Calculated properties

Calculations on the (0 1 0) facet of ordered AgTe0.5SSe0.5 [Cmc21] (slab thickness = 4.2 Å) with LDA (remark: doubtful: it includes the strain energy of another functional's geometry) yield a specific surface energy of 0.17 J/m^2. Calculations on the (1 1 0) facet of ZnNi2Mo [P4/mmm] (slab thickness = 9.3 Å) with PET-OMat-S (machine-learned potential) yield a specific surface energy of 2.21 J/m^2.